Computed values

We ran HSE06-D3(BJ)//r2SCAN+rVV10 on the reaction Ru(chd)(CO)3 → Ru(chd)(CO)2* + CO (Ru(chd)(CO)3 = tricarbonyl(1,3-cyclohexadiene)ruthenium) at a full inhibitor layer of bis(dimethylamino)dimethylsilane (bound by SiMe2(NMe2)2 + H* → SiC4H12N* + C2H7N; 2.1 per nm²) on a-SiO₂ (4.1 OH/nm²) (lateral cell area: 1.45 nm²) (remark: not checked against measurements; one patch of a glass that a learned potential made; the slab has a lower form) and found that its saddle-point energy relative to the isolated reactants is 1.61 eV, its activation energy Ea referenced to the adsorbed state is 2.40 eV, its TS energy on the inhibited surface relative to that on the uninhibited surface, each at its best site is 0.82 eV, its reaction energy before product desorption, relative to the separated reactants is 1.22 eV and its ΔE_rxn (separated reactants → separated products) is 1.25 eV.